Simulation summary

| Crystal | System | Theory | Remark | log10 of the frequency factor for reaction of the adsorbed molecule in s⁻¹ at 250 °C | log10 of the first-order rate constant for reaction of the adsorbed species, in s⁻¹, at 250 °C |
|---|---|---|---|---|---|
| amorphous Al2O3 with 7.2 OH per nm² | reaction O-H* + HfCp2Me2 → O-Hf(C5H5)Me2* + CpH (HfCp2Me2 = bis(cyclopentadienyl)dimethylhafnium), 1.11 nm² cell, gas at 10 Pa | transition-state theory on r2SCAN+rVV10 | this method missed its lab check on sticking probabilities; a lower path may exist; includes a surface proton's move; one patch of a glass that a learned potential made; the slab has a lower form; with estimated vibrations | 13.0 | 6.1 |